CoCuAl (space group P2₁/m, monoclinic), (100) surface, slab thickness = 3.8 Å / HSE03 / work function φ 4.38 eV